First-principles data

compound & space group & method & remark & excess enthalpy over a mechanical mixture of P21/m InHOSe and P21/m InHOS [meV/atom] \\
\hline
H2 In2 O2 S1 Se1 & Pm, No. 6 & r2SCAN+D4 & doubtful: it includes the strain energy of another functional's geometry & 5.187 \\